Calculated properties

According to DFT-HSE06, the (Mg_Si–P_C) defect complex in 4H-silicon carbide (on the quasi-cubic site of C and the quasi-cubic site of Si, net spin 2 μB at charge +1 and 1 μB at charge 0) (remark: the spin is unsure; from an extrapolated curve; such barriers missed their lab check, and real ones can be far lower) has a classical capture barrier from the configuration-coordinate curves (hole capture at charge 0) of 0.01 eV.